Calculated properties

crystal  space group  system  theory  remark  defect formation energy [eV]
Ga2SeS  P3m1  neutral S-on-Se antisite (site 1 of 2), 32-atom cell, from the pure elements  PBE+D3  doubtful: it includes the strain energy of another functional's geometry  -0.38
WSiC2  P63mc  neutral Si vacancy, 32-atom cell, from the pure elements  PBE  doubtful: it includes the strain energy of another functional's geometry  3.65
hexagonal GeSb4Te7  P-3m1  neutral O interstitial, 36-atom cell, from the pure elements  PBE  doubtful: it includes the strain energy of another functional's geometry  -0.12
AuInGa  F-43m, no. 216  neutral Ga on the Au site, pure-element reservoirs, 24-atom supercell  PBEsol  -  0.80